Computed values

InGaZnO₄ (amorphous, low density, 5.24 g/cm³), O atom (bonded to 3 In; 3.31 Å from the defect) at interstitial H (charge -1; as a hydroxyl; nearest metals Ga at 2.5 Å, In at 2.6 Å, In at 2.9 Å, Ga at 2.9 Å and In at 3.0 Å)
functional: LAK on r²SCAN geometries
remark: such values missed their lab check; a learned potential made the glass; metals trap two of the electrons, and in HSE06 such forms are almost never as stable as charge +1; includes a lasting rearrangement of the glass
¹⁷O C_Q: 5.43 MHz